First-principles data

antipolar o-ZrO2 (001) film (Pbca, freestanding, 6 cation layers thick), indexed with a = 10.1 Å, b = 5.3 Å, c = 5.1 Å, no adsorbates, Y-doped in the second cation layer, 2 Y on Zr sites and 1 O vacancy per 53 Å² cell
functional: r2SCAN+rVV10
remark: this method missed its lab check; the doped film is only metastable with the dopants in the middle; includes a rearrangement of a face with the dopants in the middle
Y segregation energy relative to the slab centre (negative if favourable): -0.505 eV per Y

a free-standing (101) film of 6 cation layers cut from tetragonal (P42/nmc) Hf0.5Zr0.5O2, indexed on a 3.6 × 3.6 × 5.2 Å cell, Hf and Zr in alternate planes, bare, doped with 1 Y for Hf and 1 interstitial H per 45 Å² cell, dopants in the outermost cation layer
functional: PBEsol on r2SCAN+rVV10 geometries
remark: the same calculation in r2SCAN+rVV10 missed its lab check; the doped film is only metastable with the dopants in the middle
Y segregation energy relative to the slab centre (negative if favourable): -2.082 eV per Y